Computed values

| formula | space group | method | result |
|---|---|---|---|
| Rb2RuTaO6 | Imma | r²SCAN+rVV10 | largest local moment 1.50 μB; μ_0M_s 0.00 T; FM stabilisation energy against the most favourable competing order -13 meV per magnetic atom |
| Ta2NiP | Pmn2_1 | DFT-r2SCAN | E_f -0.7 eV atom⁻¹ |